Calculated properties

At the DFT (r2SCAN) level, ZnB2O4 (R-3) shows a crystallographic density Dx of 4.25 g/cc, a ΔE vs. competing phases of 85 meV/atom and a cohesion energy of 5.87 eV/atom. When ZnB2O4 (phase not stated) is measured, the density is 4.2 g/cm³ (single crystal).
At the DFT (r2SCAN) level, Ba18BiO48V11 (Cm) shows a net magnetic moment μ of 0.00 μB per atom.
At the DFT (r2SCAN) level, Mo3ReSi8 (Pmn2_1) shows a mean atomic volume of 14.0 Å³/atom.
According to hybrid DFT (HSE06), K2PdSi5S12 (P4/n) has a computed bandgap of 2.65 eV.
At the r2SCAN+rVV10 level, YB3O6 (yttrium metaborate) (Pbcn) shows a formation enthalpy of -3.01 eV/atom.
According to DFT (r2SCAN), Al5Ba8N3O37Si3Sr8Y8 (P1) has a net magnetic moment μ of 0.00 μB per atom.
At the DFT (r2SCAN) level, SiSe (silicon monoselenide) (Pnma) (no spin) shows a crystallographic density Dx of 3.85 g/cc and a cohesion energy of 3.55 eV/atom.
According to hybrid DFT (HSE06), LiCuAl2Se2S2 (C2) has a mean atomic volume of 20.7 Å³/atom.